TlScTe2 in P4/mmm by PET-OMat-S (machine-learned potential) -> lowest optical phonon at the zone centre (negative if imaginary) -122.9 cm⁻¹
orthorhombic B3CCr3V in No. 38, (001)-plane biaxial strain: +0.8% by DFT-PBEsol -> volume 8.3 Å³ per atom
trigonal Mo2S2SeTe in No. 156 by rev-vdW-DF2 -> volume 20.1 Å³ per atom
tetragonal Fe2PdPt in No. 123, (100)-plane biaxial strain: -3% by DFT-r2SCAN -> density of states within about 0.2 eV of the Fermi level 0.552 states/eV per atom, mean Fermi velocity 4.722 10⁵ m/s, spin polarisation near the Fermi level -57.61 %, largest spin moment on one atom 3.163 μB
zinc-blende TeZn by PET-OMat-S (machine-learned potential) -> shear modulus (Hill average) 18.65 GPa, Young's modulus (Hill average) 48.59 GPa, elastic constant C11 55.90 GPa, elastic constant C12 33.51 GPa, elastic constant C44 26.26 GPa, Poisson's ratio (Hill average) 0.302 [measured: shear modulus = 23.5 GPa, Young's modulus = 61 GPa (literature aggregate value), C11 = 71.34 GPa (cubic, single crystal, 298 K), C12 = 40.78 GPa (cubic, single crystal, 298 K, constant E), C44 = 31.2 GPa (300 K), Poisson's ratio = 0.31]
tetragonal AsBeLi in No. 129, +2% axial strain in the [100] direction by PBE0@PBE -> calculated smallest direct gap 2.451 eV
GaInSe2, free-standing 2D crystal, uniaxial ε = +0.8% along the shortest lattice translation by DFT-PBEsol (remark: doubtful) -> electron affinity 4.25 eV
ScB3N4 in Pmm2, on the lattice of AlB3N4 by DFT-r2SCAN -> density of states within about 0.2 eV of the Fermi level 0.170 states/eV per atom
beta-Sn3N4 in P63/m, +1.5% uniaxial strain along [11-20], other dimensions held by DFT-PBE -> energy relative to the unstrained cell 1.614 meV/atom, uniaxial stress, positive in tension 2.224 GPa
tetragonal Ba2F2Fe2OS2 in No. 139 by RPBE -> net magnetic moment 0.88 μB per atom
TaNb5N6 in C2/m by PET-MAD-S 1.6 (machine-learned potential) -> shear modulus (Hill average) 113.0 GPa, Young's modulus (Hill average) 296.0 GPa
Li2MnV3O8 in R3m by MACE-MPA-0 (machine-learned potential) (remark: without LO-TO splitting) -> highest zone-center phonon frequency 628 cm⁻¹
rhombohedral AlO3Sc in No. 155, (10-10)-plane biaxial strain: -1.5% by DFT-HSE06 (remark: doubtful: the step to a band edge, which was taken from another method's bands, may not hold here) -> calculated band gap 6.24 eV
tetragonal GaN2Sc in No. 123, -0.8% axial strain in the [110] direction by optB88-vdW -> energy relative to the unstrained cell 0.670 meV/atom, uniaxial stress, positive in tension -2.357 GPa
triclinic Ag2Cr3O18Se6 in No. 2 by DFT-r2SCAN -> net magnetic moment 0.28 μB per atom
orthorhombic PbPd3Te4 in No. 47 by DFT-PBEsol -> density of states within about 0.2 eV of the Fermi level 0.344 states/eV per atom